Computed values

## CuAl5 (Pmmm), (110) surface, 9.0 Å film
EAM (force field) results
surface energy σ: 0.94 J m-2

## Nb₃Al₂ (P4/mbm, no. 127), (100) facet, 10.4-Å-thick slab
HSE12s results
remark: doubtful: it includes the strain energy of another functional's geometry
surface energy σ: 2.80 J m-2

## TiNbMnRu (P4mm), (110) surface, 15.0 Å film
r2SCAN+rVV10 results
surface energy σ: 3.15 J m-2

## AcOH (F4̄3m, no. 216), (110) facet, 6.2-Å-thick slab
SCAN results
remark: doubtful: it includes the strain energy of another functional's geometry
surface energy σ: 0.81 J m-2

## ZrAu2Al (Fm-3m), (110) surface, 9.3 Å film
LDA results
remark: doubtful: it includes the strain energy of another functional's geometry
surface energy σ: 1.57 J m-2

## lanthanum lutetium oxide (P3m1, no. 156), (112̄0) facet, 7.5-Å-thick slab
AM05 results
remark: doubtful: it includes the strain energy of another functional's geometry
surface energy σ: 1.13 J m-2

## Ta₆Mo₅Co (Immm, no. 71), (001) facet, 13.5-Å-thick slab
EAM (force field) results
surface energy σ: 2.22 J m-2

## ZrSb (Cmcm), (010) surface, 15.6 Å film
HISS results
remark: doubtful: it includes the strain energy of another functional's geometry
surface energy σ: 1.01 J m-2

## Ti₄IrCu (P4/mmm, no. 123), (110) facet, 6.4-Å-thick slab
SevenNet-l3i5 (machine-learned potential) results
surface energy σ: 1.60 J m-2

## LiZrSe₂ (P3̄m1, no. 164), (112̄0) facet, 11.0-Å-thick slab
PBEsol results
surface energy σ: 0.78 J m-2

## PtNi₃ (I4/mmm, no. 139), (100) facet, 7.2-Å-thick slab
HSEsol results
remark: doubtful: it includes the strain energy of another functional's geometry
surface energy σ: 1.88 J m-2

## Y₂HfN₃ (I4/mmm, no. 139), (001) facet, 14.1-Å-thick slab
r2SCAN results
surface energy σ: 1.03 J m-2

## Hf2PdSi2 (Immm), (100) surface, 3.8 Å film
LDA results
remark: doubtful: it includes the strain energy of another functional's geometry
surface energy σ: 2.50 J m-2

## Fe₂Pt₂PdNi (Cm, no. 8), (010) facet, 7.6-Å-thick slab
HSE06 results
remark: doubtful: it includes the strain energy of another functional's geometry
surface energy σ: 1.89 J m-2

## Pt₄Au (I4/m, no. 87), (100) facet, 9.4-Å-thick slab
PBEsol results
surface energy σ: 2.06 J m-2

## In4GaN5 (Imm2), (100) surface, 3.4 Å film
PET-OMAD-S+D3(BJ) (machine-learned potential) results
surface energy σ: 1.55 J m-2

## Ti₃Cu₂Al₄ (C2/m, no. 12), (001) facet, 6.8-Å-thick slab
HSE06 results
remark: doubtful: it includes the strain energy of another functional's geometry
surface energy σ: 1.84 J m-2

## NbW₂Mo (F4̄3m, no. 216), (110) facet, 6.7-Å-thick slab
r2SCAN+SOC results
surface energy σ: 3.27 J m-2

## LaMn2GeSi (I4mm), (100) surface, 6.0 Å film
r2SCAN results
remark: doubtful
surface energy σ: 1.50 J m-2

## Mg₆Pt₅Ag (P2/m, no. 10), (001) facet, 6.8-Å-thick slab
r2SCAN results
surface energy σ: 1.27 J m-2

## Pd3Ag (Pm-3m), (111) surface, 6.8 Å film
EAM (force field) results
surface energy σ: 1.35 J m-2

## Ti₈Zn (I4/mmm, no. 139), (001) facet, 5.9-Å-thick slab
r2SCAN results
surface energy σ: 1.86 J m-2

## Fe₂Pt₂Ni₅ (C2/m, no. 12), (001) facet, 12.5-Å-thick slab
MACE-MPA-0 (machine-learned potential) results
surface energy σ: 1.71 J m-2

## Ir₂Si (Pnma, no. 62), (001) facet, 3.8-Å-thick slab
HSE06 results
remark: doubtful: it includes the strain energy of another functional's geometry
surface energy σ: 2.48 J m-2